MnSe (#166), ε_biax = +2% in the (0001) plane by PBEsol+U (remark: doubtful: it includes the strain energy of another functional's geometry) => E(ε) − E(0) 1.528 meV atom⁻¹
AlInGa6Sb8 (#216), under biaxial strain of +3% in the (110) plane, other dimensions fixed by PBE => E(ε) − E(0) 16.76 meV atom⁻¹, direction-averaged in-plane stress σip (positive for tension) 2.804 GPa
SrNb2O6 (P4/mmm), +2.25% biaxial strain in the (001) plane by PBEsol => E(ε) − E(0) 16.34 meV atom⁻¹, direction-averaged in-plane stress σip (positive for tension) 8.563 GPa
rock-salt RbBr (#225), ε_biax = +1.5% in the (110) plane by MACE-MPA-0+D3(BJ) (machine-learned potential) => E(ε) − E(0) 1.279 meV atom⁻¹, direction-averaged in-plane stress σip (positive for tension) 0.341 GPa
W7Mo (#115), -2% strain applied along the [110] axis by r2SCAN => E(ε) − E(0) 6.790 meV atom⁻¹, σ_uniaxial (tensile > 0) -6.596 GPa
sphalerite-type CdSe, under biaxial strain of +1.5% in the (111) plane, other dimensions fixed by PBE+D4 => E(ε) − E(0) 4.546 meV atom⁻¹, direction-averaged in-plane stress σip (positive for tension) 1.621 GPa
Rb2CsScF6 (#87), ε_biax = +1.2% in the (110) plane by LDA => E(ε) − E(0) 1.286 meV atom⁻¹, direction-averaged in-plane stress σip (positive for tension) 0.940 GPa
ZnTe (#181), ε_biax = +2.25% in the (0001) plane by LDA => E(ε) − E(0) 7.056 meV atom⁻¹, direction-averaged in-plane stress σip (positive for tension) 1.986 GPa